Computed values

Measurements on unstrained ZnIn2Se4 (thiogallate, I-4) find a smallest direct gap of 1.82 eV (300 K, optical). Within HSE06@PBE, ZnIn2Se4 (I-4) (-1% biaxial strain in the (001) plane) is found to have a theoretical E$_g$ (direct) of 1.684 eV.
Within DFT (PBEsol), SiGe (Pmma) (+1.2% biaxial strain in the (100) plane) is found to have a theoretical E$_g$ (direct) of 0.481 eV.